First-principles data

When orthorhombic Sn2ZnO3 (space group No. 71) is calculated with MACE-MPA-0 (machine-learned potential) (remark: without LO-TO splitting), the highest optical phonon frequency at Γ is 461 cm^-1. When Ga3Al2As3Sb2 (space group I-4m2) (at 6 GPa) is calculated with GGA-PBE (remark: without LO-TO splitting), the highest optical phonon frequency at Γ is 380 cm^-1.